Computed values

At the r2SCAN+rVV10 level, TaC(100) deposited on WB₂(0001) shows a work of separation (WoS) of 4.14 J m⁻², a minimum atom–atom distance between film and substrate of 2.21 Å and a work function difference (TaC minus WB₂) of -1.23 eV.

According to r2SCAN+rVV10, K₂Te(111) deposited on Ba₅Nb₄O₁₅(0001) has a work of separation (WoS) of 0.872 J m⁻², a minimum atom–atom distance between film and substrate of 2.74 Å and an interface dipole Δ of 0.687 eV.

According to r2SCAN+rVV10, Fm-3m NaCl(100) on I41/a SrZnF4(001) has a work of separation (WoS) of 0.669 J m⁻², a minimum atom–atom distance between film and substrate of 2.19 Å and an interface dipole Δ of -0.553 eV.

According to r2SCAN+rVV10, Fm-3m Na2S(110) on P213 ZrOS(110) has a work of separation (WoS) of 0.916 J m⁻², a minimum atom–atom distance between film and substrate of 2.33 Å and an interface dipole Δ of -1.28 eV.